Calculations on ZrHfSi2 [Pm] with MACE-MPA-0 (machine-learned potential) (remark: without LO-TO splitting) yield a highest optical phonon frequency at Γ of 354 cm⁻¹.
With GGA-PBE, we obtain for γ-MoC [P-6m2] (at 12 GPa) (remark: without LO-TO splitting) a highest optical phonon frequency at Γ of 623 cm⁻¹.